r²SCAN run on Y₂CuGa (P4/mmm, #123) finished: formation energy = -0.44 eV per atom
r2SCAN+U+rVV10 run on C6H18Mn2O16 (P-1) finished: field gradient Vzz (Mn) = 1.45 ×10²¹ V/m², field gradient's asymmetry (Mn) = 0.64, quadrupole coupling size (Mn) = 11.6 MHz, highest NQR line (Mn) = 3.25 MHz
r²SCAN run on NiAgAu₂ (P4/mmm, #123) finished: plasma frequency = 3.56 eV, rms Fermi velocity = 5.08 ×10⁵ m/s, resistivity times mean free path = 23.8 ×10⁻¹⁶ Ω m², lowest plasma frequency = 3.35 eV, highest plasma frequency = 3.66 eV, resistivity times mean free path along best axis = 21.6 ×10⁻¹⁶ Ω m²
r2SCAN+rVV10 run on Ag₃SnCl₈ (C222, #21) finished: net spin moment (with spin-orbit coupling) = 0.34 μB per formula unit
r2SCAN+U shifted to the HSE06 gap run on BiNiNbO₅ (P-1, #2) finished: refractive index at 589 nm (at 35° from b) = 2.16, refractive index at 589 nm (at 49° from c) = 2.17, refractive index at 589 nm (at 37° from a) = 2.22
r2SCAN+rVV10 run on C₁₃H₁₃NO₂ (P2₁, #4) finished: energy above hull = 205 meV/atom, cohesive energy = 5.00 eV/atom, density = 1.36 g/cm³
r²SCAN run on Cu₅Ag (Cmmm, #65) finished: interband ε2 (0.5 eV) = 10, interband ε2 (0.75 eV) = 2.7, interband ε2 (1 eV) = 1.1, interband ε2 (1.25 eV) = 0.51, interband ε2 (1.5 eV) = 0.30, interband ε2 (2 eV) = 6.7
r²SCAN run on CaNiPdGa2 (I-4m2) finished: volume = 17.6 Å³ per atom